Simulation summary

Crystal  Case  Method  Remark  Result
(Al2Ga)≡N• dangling bond near the SiO2/polar Al0.25Ga0.75N interfaces  0.8 Å into the Al0.25Ga0.75N from interface 2, the N face, (000-1), of Al0.25Ga0.75N against SiO2, total charge 0, reaction: N• + H2 → N-H + H  r2SCAN+rVV10 + transition-state theory with a kT/h prefactor  one path at one site in one model; not checked against measurements  log10 of the zero-point-corrected reverse rate per second (at 125 °C) 6.4; log10 of the zero-point-corrected reverse rate per second (at 400 °C) 9.3
the fcc Cu(111) / 15 atomic planes of Ta-terminated rock-salt TaN(111) / fcc Cu(111) junction  listed from the bottom up, matched at 13:9:13 surface cells, strained by up to 1.5%, each crystal's close-packed rows turned from the last one's by 14° then 14°, the two leads twinned  DFT-r2SCAN  an idealized interface  interlayer spacing (between the TaN and the upper Cu) 2.11 Å; shortest N-Cu distance (between the TaN and the upper Cu) 3.34 Å; shortest Ta-Cu distance (between the TaN and the upper Cu) 2.56 Å
the aqueous reaction HF + B(NH2)2(NHB(OH)(NH2)) → B(NH2)3 + BF(OH)(NH2)  undissociated molecules at 1 mol/L in pure water, no explicit solvent  ωB97M-V/SMD//B3LYP-D4  ωB97M-V favors borates' fluorination far too much, to judge by measurements; the continuum hydrates HF too weakly  Gibbs energy of reaction at 25 °C -59.9 kJ/mol; electronic energy of reaction -44.8 kJ/mol
an isolated pair of neutral V and La atoms  lowest electronic state found, relative to the separate atoms  scalar-relativistic LDA  not checked against measurements  interaction energy (0.3 Å apart) 8082.3 eV; interaction energy (0.35 Å apart) 5452.2 eV; interaction energy (0.4 Å apart) 3839.0 eV; interaction energy (0.45 Å apart) 2760.2 eV; interaction energy (0.5 Å apart) 1981.3 eV; interaction energy (0.6 Å apart) 1061.6 eV
wurtzite AlN with Y on 8.33% of the cation sites  (0001) film at +2% biaxial strain, one quasi-random Al44Y4N48 cell  DFT-PBEsol  the same calculation in r2SCAN+rVV10 missed its lab check  electromechanical coupling kt² 16.0 %
Si(100)-(2×1), with one H on each dimer atom  etch step (*Ge)2(*GeH)SiH + H(g) → (*Ge)(*GeH)SiH2 + *Ge• (H• breaking the Si-Ge back bond, from the Si side; Ge in place of three of the site's Si neighbours), 1.18 nm² cell  rev-vdW-DF2//r2SCAN+rVV10  not checked against measurements  reaction energy (from the separated reactants to the product) -1.28 eV
added K atom in a-ZrSiO4  charge +1, Fermi level at mid-gap, mean over cells' lowest sites  PBEsol on r2SCAN geometries  not checked against measurements; a learned potential made the glass  solution energy (against bulk K) -2.95 eV; solution energy (against a free K atom) -3.88 eV
C at the (20-21)[1-210] symmetric tilt grain boundary in hcp Ru  interstitial, 4.18 solute atoms per nm²  r2SCAN + Landauer transport  this method missed its lab check on pure metals' clean boundaries; may not be converged  specific resistance added to the clean boundary's 0.048 fΩ m²; specific resistance 0.514 fΩ m²; mean electron reflection probability 43.6 %; Landauer conductance per area 0.8480 ×10¹⁵ S/m²